## amorphous InGaZnO4 quenched at 3 K/ps, Ga atom (bonded to 4 O; 3.65 Å from the defect) at an O vacancy (charge 0; the missing O was bonded to 2 Ga and 2 Zn; nearest metals Ga at 1.5 Å, Zn at 1.8 Å, Zn at 1.9 Å, Ga at 2.4 Å and Zn at 3.5 Å)
r²SCAN results
remark: not checked against measurements; a learned potential made the glass; with the core hole its sign may differ
Ga 1s binding energy shift in the initial-state approximation, relative to the Ga mean in the pristine film: 0.17 eV
defect-induced initial-state shift in the Ga 1s binding energy of the same atom: -0.10 eV

## amorphous 2:3:1 indium-gallium-zinc oxide, Ga atom (bonded to 4 O; 3.04 Å from the defect) at interstitial H (charge -1; as H on metal; nearest metals Ga at 1.8 Å, In at 2.0 Å, Ga at 2.8 Å, Ga at 3.0 Å and Ga at 3.2 Å)
r²SCAN results
remark: not checked against measurements; a learned potential made the glass; usually not the lowest form at this charge; without the cell's charged background, about 0.2 eV higher per unit of positive charge; with the core hole its sign may differ
Ga 1s binding energy shift in the initial-state approximation, relative to the Ga mean in the pristine film: -0.20 eV
defect-induced initial-state shift in the Ga 1s binding energy of the same atom: -0.10 eV

## amorphous 1:1:2 indium-gallium-zinc oxide, Ga atom (bonded to 4 O; 3.25 Å from the defect) at an O vacancy holding one H (charge +1; as H on metal; the missing O was bonded to 1 In, 1 Ga and 1 Zn; nearest metals Ga at 1.6 Å, In at 2.1 Å, Zn at 2.4 Å, Zn at 3.2 Å and Zn at 3.3 Å)
r²SCAN results
remark: not checked against measurements; a learned potential made the glass; without the cell's charged background, about 0.2 eV higher per unit of positive charge; with the core hole its sign may differ
Ga 1s binding energy shift in the initial-state approximation, relative to the Ga mean in the pristine film: -0.33 eV
defect-induced initial-state shift in the Ga 1s binding energy of the same atom: -0.04 eV

## amorphous 1:3:2 indium-gallium-zinc oxide, Ga atom (bonded to 4 O; 3.98 Å from the defect) at an O vacancy holding two H (charge +2; as one H on metal and a hydroxyl; the missing O was bonded to 2 Ga and 1 Zn; nearest metals Ga at 1.7 Å, Zn at 1.9 Å, Ga at 2.5 Å, Ga at 3.1 Å and In at 3.5 Å)
r²SCAN results
remark: not checked against measurements; a learned potential made the glass; without the cell's charged background, about 0.2 eV higher per unit of positive charge; with the core hole its sign may differ
Ga 1s binding energy shift in the initial-state approximation, relative to the Ga mean in the pristine film: 0.07 eV
defect-induced initial-state shift in the Ga 1s binding energy of the same atom: -0.11 eV

## a-Ga-Zn-O (cation ratio Ga:Zn = 5:1), Ga atom (bonded to 4 O; 3.76 Å from the defect) at interstitial H (charge -1; as H on metal; nearest metals Ga at 1.7 Å, Ga at 2.0 Å, Ga at 2.5 Å, Zn at 2.9 Å and Ga at 3.1 Å)
r²SCAN results
remark: not checked against measurements; a learned potential made the glass; usually not the lowest form at this charge; without the cell's charged background, about 0.2 eV higher per unit of positive charge; with the core hole its sign may differ
Ga 1s binding energy shift in the initial-state approximation, relative to the Ga mean in the pristine film: 0.06 eV
defect-induced initial-state shift in the Ga 1s binding energy of the same atom: -0.09 eV

## a-Ga-Zn-O (cation ratio Ga:Zn = 2:1), Ga atom (bonded to 4 O; 3.14 Å from the defect) at an O vacancy holding two H (charge +2; as one H on metal and a hydroxyl; the missing O was bonded to 3 Ga; nearest metals Ga at 1.6 Å, Ga at 2.0 Å, Ga at 2.7 Å, Ga at 3.4 Å and Ga at 3.4 Å)
r²SCAN results
remark: not checked against measurements; a learned potential made the glass; includes a lasting rearrangement of the glass; without the cell's charged background, about 0.2 eV higher per unit of positive charge; with the core hole its sign may differ
Ga 1s binding energy shift in the initial-state approximation, relative to the Ga mean in the pristine film: 0.12 eV
defect-induced initial-state shift in the Ga 1s binding energy of the same atom: 0.16 eV

## amorphous 2:1:2 indium-gallium-zinc oxide, Ga atom (bonded to 4 O; to 5 O without the defect; 3.04 Å from the defect) at interstitial H (charge -1; as H on metal; nearest metals Ga at 1.7 Å, In at 1.9 Å, In at 3.0 Å, Ga at 3.0 Å and In at 3.2 Å)
r²SCAN results
remark: not checked against measurements; a learned potential made the glass; usually not the lowest form at this charge; without the cell's charged background, about 0.2 eV higher per unit of positive charge; with the core hole its sign may differ
Ga 1s binding energy shift in the initial-state approximation, relative to the Ga mean in the pristine film: 0.27 eV
defect-induced initial-state shift in the Ga 1s binding energy of the same atom: 0.30 eV

## a-In-Ga-O (cation ratio In:Ga = 1:1), Ga atom (bonded to 5 O; to 4 O without the defect; 2.53 Å from the defect) at interstitial H (charge -1; as a hydroxyl; nearest metals Ga at 2.5 Å, Ga at 2.5 Å, Ga at 2.5 Å, In at 2.5 Å and Ga at 3.1 Å)
r²SCAN results
remark: not checked against measurements; a learned potential made the glass; metals trap two of the electrons, and in HSE06 such forms are almost never as stable as charge +1; includes a lasting rearrangement of the glass; without the cell's charged background, about 0.2 eV higher per unit of positive charge; with the core hole its sign may differ
Ga 1s binding energy shift in the initial-state approximation, relative to the Ga mean in the pristine film: -0.18 eV
defect-induced initial-state shift in the Ga 1s binding energy of the same atom: -0.19 eV